DFT results

Calculations on an O atom (bonded to 1 In, 1 Ga and 2 Zn; 3.21 Å from the defect) at interstitial H (charge +1; as a hydroxyl; nearest metals Ga at 2.4 Å, Ga at 2.5 Å, Zn at 2.7 Å, Ga at 3.0 Å and Ga at 3.1 Å) in glassy InGaZnO4 with r2SCAN meta-GGA (remark: not checked against measurements; a learned potential made the glass; without the cell's charged background, about 0.2 eV higher per unit of positive charge; with the core hole its sign may differ) yield an initial-state O 1s binding-energy shift (relative to its element's mean in the defect-free film) of -0.01 eV and an initial-state O 1s binding-energy shift (relative to the same atom without the defect) of -0.05 eV.